First-principles data

Calculations on Pb5CdSe6 [C2/m] with PET-OMat-S (machine-learned potential) (remark: without LO-TO splitting) yield a maximum zone-center phonon frequency (no LO-TO splitting) of 145 cm-1.
Calculations on BaAl2O4 [P6322] (+1.2% biaxial strain in the (0001) plane) with optPBE-vdW (remark: doubtful) yield a hole conductivity effective mass (directional harmonic mean) of 2.921 m_0.
With r²SCAN+rVV10, we obtain for Ru5Rh [C2/m] ((001) in-plane biaxial strain of +2.4%, no out-of-plane cell relaxation) a density of states N(E) averaged over approximately EF ± 0.4 eV of 0.935 states/eV per atom.
With PBEsol, we obtain for RbAlHf2O6 [P4/mmm] (remark: without LO-TO splitting) a maximum zone-center phonon frequency (no LO-TO splitting) of 787 cm-1.
Calculations on diarsenic pentaselenide [C2/m] with TM yield a density of states N(E) averaged over approximately EF ± 0.2 eV of 0.053 states/eV per atom.
With HSE06, we obtain for KNa2YCl6 [R3] ((0001) in-plane biaxial strain of +3%, no out-of-plane cell relaxation) a computed lowest direct band-gap energy E_dir of 6.636 eV, an E(ε) − E(0) of 5.588 meV atom⁻¹ and a direction-averaged in-plane stress σip (positive for tension) of 1.140 GPa.
With PET-OMat-S (machine-learned potential), we obtain for W2Mo2CrN5 [P-6m2] (P3m1 atomic arrangement with 18% mixed pairs) a volume of 9.9 Å³/atom.
Calculations on ordered Sc0.625Ga0.375N [Cmm2] with DSH yield a computed energy gap of 2.40 eV.
Calculations on W2NbGe2 [P4/mbm] with SevenNet-l3i5 (machine-learned potential) yield a volume of 16.5 Å³/atom.
With r2SCAN, we obtain for UCo4Sn [F-43m] (under uniaxial strain of +0.5% in the [111] direction) a density of states N(E) averaged over approximately EF ± 0.2 eV of 1.085 states/eV per atom, an E(ε) − E(0) of 0.217 meV atom⁻¹ and a uniaxial stress (tension positive) of 1.005 GPa.
With PET-OMat-S (machine-learned potential), we obtain for Ni9InSn2 [P-6m2] a lowest ω_opt(Γ) (< 0 if imaginary) of 41.05 cm-1.
Calculations on La3Rh2NiSn3 [P-62m] with MACE-MPA-0 (machine-learned potential) yield a compression modulus of 85 GPa.
Calculations on SrInAlS4 [P4/nbm] (on the lattice of SrGaAlS4) with HSE06 yield an average nearest-neighbor distance of 2.399 Å and a ⟨dNN⟩ (In site, 4-fold coordination) of 2.431 Å.
Calculations on gamma-MoC [P-6m2] (+5.4% shear strain between [0001] and [11-20]) with HISS yield a computed energy gap of 0.00 eV. Experimentally, unstrained MoC (NaCl type, Fm-3m) has a band gap of 0 eV (a metal, no gap).
Calculations on TaMnPt6 [P4/mmm] with PET-OMat-S (machine-learned potential) yield a compression modulus of 225 GPa.
Calculations on Ti2WGa2 [P4/mbm] with PET-OMat-S (machine-learned potential) yield a ΔHf of -0.30 eV per atom.
Calculations on Ga2PAs [P-4m2] (on the lattice of In2PAs) with r2SCAN (remark: without LO-TO splitting) yield a maximum zone-center phonon frequency (no LO-TO splitting) of 259 cm-1.
With r2SCAN, we obtain for BaAgAsO4 [P-42c] a theoretical density of 4.308 g/cm³, an average nearest-neighbor distance of 1.926 Å, a lattice parameter along the a axis of 5.751 Å, a c-axis length of 8.953 Å and a ⟨dNN⟩ (As site, 4-fold coordination) of 1.703 Å.
Calculations on Hf2S2SeTe [Cm] (Cm atomic arrangement with 50% mixed pairs) with rVV10 yield a ΔHf of -1.16 eV per atom.
Calculations on ZrHf4Co [P4/mmm] (under uniaxial strain of +1.2% in the [001] direction) with SCAN+rVV10 yield a density of states N(E) averaged over approximately EF ± 0.2 eV of 1.075 states/eV per atom.
Calculations on Zr4SnSe10 [C2/m] with LDA yield a density of states N(E) averaged over approximately EF ± 0.4 eV of 0.172 states/eV per atom.
Calculations on SnZnSe2 [P3m1] (P = 2 GPa) with GW (G0W0 from HSE06) yield a computed energy gap of 0.83 eV.
With SOGGA, we obtain for TaRu2Co [Pmm2] a volume of 13.4 Å³/atom.
With HISS, we obtain for L10 VRh (shear strain of +2.25% between the [110] and [001] directions) a computed energy gap of 0.00 eV.